Computed values

marcasite-type iron diphosphide by r²SCAN+rVV10 -> cell volume per atom 12 Å³ per atom